First-principles data

| Compound | Space group | Theory | Result |
|---|---|---|---|
| Cs2IrI2Cl4 | I4/mmm | r2SCAN+rVV10 | electric field gradient Vzz at Ir 18.0 ×10²¹ V/m²; ηQ(Ir) 0.00 |
| CIrV2 | R3m | r2SCAN meta-GGA | electric field gradient Vzz at Ir -15.5 ×10²¹ V/m²; ηQ(Ir) 0.00; absolute value of eQV_zz/h at the iridium nucleus 306 MHz; position of the highest-frequency peak in the iridium NQR spectrum 153 MHz |
| Pd3Pt | Cmmm | r2SCAN meta-GGA | electric field gradient Vzz at Pt -0.38 ×10²¹ V/m²; ηQ(Pt) 0.55 |
| Ca2Pt2Al3 | C2/m | r2SCAN meta-GGA | electric field gradient Vzz at Pt 22.0 ×10²¹ V/m²; ηQ(Pt) 0.52 |
| MnPd4Pt | P2/m | r2SCAN meta-GGA | electric field gradient Vzz at Pt 3.93 ×10²¹ V/m²; ηQ(Pt) 0.72 |
| AcAl4PtSi2 | P4/mmm | r2SCAN meta-GGA | electric field gradient Vzz at Si 1.07 ×10²¹ V/m² |
| IrMg5Y | Cmcm | r2SCAN meta-GGA | electric field gradient Vzz at Ir -10.6 ×10²¹ V/m²; ηQ(Ir) 0.99; absolute value of eQV_zz/h at the iridium nucleus 209 MHz; position of the highest-frequency peak in the iridium NQR spectrum 121 MHz |
| IrNi6Zn5 | Immm | r2SCAN meta-GGA | electric field gradient Vzz at Ir -5.00 ×10²¹ V/m²; ηQ(Ir) 0.72; absolute value of eQV_zz/h at the iridium nucleus 98.6 MHz; position of the highest-frequency peak in the iridium NQR spectrum 53.4 MHz |
| Ir2Ga13 | P-1 | r2SCAN meta-GGA | electric field gradient Vzz at Ir 14.0 ×10²¹ V/m²; ηQ(Ir) 0.54; absolute value of eQV_zz/h at the iridium nucleus 277 MHz; position of the highest-frequency peak in the iridium NQR spectrum 145 MHz |
| Ca2CuAuAs2 | P-6m2 | r2SCAN meta-GGA | electric field gradient Vzz at Au 50.1 ×10²¹ V/m²; ηQ(Au) 0.00; absolute value of eQV_zz/h at the gold nucleus 663 MHz; position of the highest-frequency peak in the gold NQR spectrum 331 MHz |
| GaRhY4 | C2/c | r2SCAN meta-GGA | electric field gradient Vzz at Rh 13.2 ×10²¹ V/m²; ηQ(Rh) 0.35; electric field gradient Vzz at Ga 7.15 ×10²¹ V/m²; ηQ(Ga) 0.13; absolute value of eQV_zz/h at the gallium nucleus 29.6 MHz; position of the highest-frequency peak in the gallium NQR spectrum 14.8 MHz |
| Ba3Au2 | P-3m1 | r2SCAN meta-GGA | electric field gradient Vzz at Au -0.97 ×10²¹ V/m²; ηQ(Au) 0.00; absolute value of eQV_zz/h at the gold nucleus 12.9 MHz; position of the highest-frequency peak in the gold NQR spectrum 6.43 MHz |
| AuGa2La5 | I4/mcm | r2SCAN meta-GGA | electric field gradient Vzz at Au -8.23 ×10²¹ V/m²; ηQ(Au) 0.00; absolute value of eQV_zz/h at the gold nucleus 109 MHz; position of the highest-frequency peak in the gold NQR spectrum 54.4 MHz |
| CuLa2Pt | Amm2 | r2SCAN meta-GGA | electric field gradient Vzz at Pt 19.8 ×10²¹ V/m²; ηQ(Pt) 0.59 |
| HfPt2Sc2 | P4/mbm | r2SCAN meta-GGA | electric field gradient Vzz at Hf 23.2 ×10²¹ V/m² |
| Ag2HgSiSeS3 | Cm | r2SCAN meta-GGA | electric field gradient Vzz at Hg 21.0 ×10²¹ V/m²; ηQ(Hg) 0.42; absolute value of eQV_zz/h at the mercury nucleus 197 MHz; position of the highest-frequency peak in the mercury NQR spectrum 101 MHz |